Calculated properties

hybrid DFT (HSE06) run on ordered Ga0.4Al0.6N (No. 12), (100) surface plane, film thickness 9.8 Å finished: average distance from each atom to its closest neighbor = 1.963 Å, z_max − z_min of the slab's atomic positions = 9.431 Å, min. internuclear distance = 1.851 Å
DFT (r2SCAN) run on CoSeS (No. 198), (001) surface plane, film thickness 8.3 Å finished: average distance from each atom to its closest neighbor = 2.264 Å, z_max − z_min of the slab's atomic positions = 7.120 Å, min. internuclear distance = 2.207 Å
DFT (r2SCAN) run on MgTlO6I (No. 149), (11-20) surface plane, film thickness 5.2 Å finished: average distance from each atom to its closest neighbor = 1.872 Å, z_max − z_min of the slab's atomic positions = 4.998 Å, min. internuclear distance = 1.785 Å
hybrid DFT (HSE06) run on cesium hexachloroplumbate(IV) (No. 164), (10-10) surface plane, film thickness 18.9 Å finished: average distance from each atom to its closest neighbor = 2.774 Å, z_max − z_min of the slab's atomic positions = 17.02 Å, min. internuclear distance = 2.504 Å